First-principles data

Calculations on NbWB(100) (Cmcm) (slab thickness = 9.7 Å) with BEEF-vdW yield a density of states N(E) averaged over approximately EF ± 0.2 eV of 0.658 states/eV per atom.
With HSE06+D3(BJ), we obtain for ZrCl (P3̄m1) a density of states N(E) averaged over approximately EF ± 0.2 eV of 0.486 states/eV per atom and a mean Fermi velocity ⟨vF⟩ of 2.794 10⁵ m/s.